Computed values

r²SCAN gives a configurationally random alloy of Ca(Ni0.25Co0.75)2Ge2 (I4/mmm) an enthalpy of mixing of 2.1 meV per atom, an interaction parameter Ω of 0.027 eV per shared site, a D_calc of 6.22 g/cc and an excess volume over the linear Vegard interpolation between end members of 0.6 %.
r2SCAN+rVV10 predicts that a neutral gold monovacancy in double perovskite Cs2AgAuCl6 (I4/mmm) (Au-rich regime) has a formation energy of 1.99 eV.
HSE06 predicts that arsenic on the aluminum site in Al8SbAs7 (F-43m) (16e site (0.13, 0.13, 0.13)) has a luminescence band width at room temperature for capture of a hole by the defect with charge 0 of 0.23 eV.
r2SCAN+U predicts that the (001) surface of RbMnP2O7 (P21/c) (terminated by half a plane of O, with O, Rb, P, PO, O, Mn2O6, O, PO, P, Rb, O and 2 O beneath) has a shift of the outer O atoms toward the vacuum, relative to the slab midplane of -0.04 Å.
r2SCAN with HSE06 band edges gives copper substituting for zinc in ZnSeO3 (Pnma) (growth conditions giving the lowest defect formation energy) an energy of defect formation with the Fermi level at the gap centre of 0.26 eV.
r²SCAN gives the (0001) surface of lithium arsenide Li3As (P63/mmc) (Li-terminated, with LiAs beneath, from the bulk band edges) a valence band maximum below the vacuum level of 3.08 eV.
r²SCAN gives the (103) surface of europium ruthenium silicide EuRu2Si2 (I4/mmm) (Ru-terminated, with Si beneath) a mean tensile surface stress (τ_11 + τ_22)/2 of 1.0 N/m.
r2SCAN+rVV10 with HSE06 band edges gives an indium self-interstitial in indium aluminum antimonide In3AlSb4 (P-43m) (growth conditions giving the lowest defect formation energy) (remark: further charges may be stable) an energy of defect formation with the Fermi level at the gap centre of 1.67 eV.
r²SCAN predicts that the (103) surface of lithium uranium nitride LiUN2 (I41/amd) (U-terminated, with N beneath, from the bulk band edges) has a valence band maximum below the vacuum level of 2.42 eV.
r2SCAN with HSE06 band edges predicts that the hydrogen interstitial in silver cadmium aluminum sulfide AgCd2AlS4 (I-42m) (growth conditions giving the lowest defect formation energy) has an E_f(q = +1, E_F = E_VBM) of -0.01 eV and an E_f(q = -1, E_F = E_VBM) of 4.04 eV.
r²SCAN predicts that the (101) surface of Ba3Fe2O5Te (P4/mmm) (terminated by half a plane of BaTe, with O beneath) has a surface energy of 0.69 J/m^2.
r2SCAN+U gives the (100) surface of nickel oxide Ni5O8 (C2/m) (Ni-terminated, with 4 O beneath) a mean tensile surface stress (τ_11 + τ_22)/2 of -0.9 N/m.
r²SCAN gives the (111) surface of intermetallic V2MoFe (Fm-3m) (Mo-terminated, with V beneath) an E_vac − E_F of 3.85 eV.
HSE06 predicts that a nitrogen monovacancy in wurtzite-derived MgGeN2 (Wyckoff site 4a, x = 0.1, y = 0.14, z = 0.41) has a (-1/0) level relative to the valence band maximum of 3.32 eV and a (-1/0) level's depth below the conduction band minimum of 0.82 eV.
r2SCAN+rVV10 gives the calcium neptunium bromide CaNpBr6 (C2/m) a magnetic moment per atom of 0.00 μB per atom.
r2SCAN with HSE06 band edges gives interstitial H in Cu2ZnSnS4 (I-4) (in the growth that favours it most) (remark: further charges may be stable) an energy of defect formation with the Fermi level at the gap centre of 1.55 eV.